Computed values

Formula & Symmetry & Case & Functional & Remark & Surface energy [J/m²] \\
\hline
AgSnSb & F$\bar{4}$3m & (110) face, 7.1 Å film & DFT-HSE06 & doubtful: it includes the strain energy of another functional's geometry & 0.4 \\
ScHf$_2$Si$_2$ & P4/mbm & (100) face, 14.0 Å film & MACE-MPA-0 (machine-learned potential) & - & 2.1 \\